DFT results

Cd4TeSe3 [P-43m] by bond-order (force field) -> energy of mixing from CdTe and CdSe in the F-43m structure 4.681 meV/atom
Cd<sub>2</sub>TeSe [P-4m2, No. 115] by vdW-DF-cx -> energy of mixing from CdTe and CdSe in the F-43m structure 13.79 meV/atom